According to r²SCAN+rVV10, TiBr4 adsorbed on bare Ru(0001) (coverage 0.99 per nm², intact) (remark: partly dissociated, with a bond stretched by over 18%) has a total Bader charge summed over the adsorbate atoms, net of nuclear charge of -0.45 e and a ΔΦ of -0.62 eV.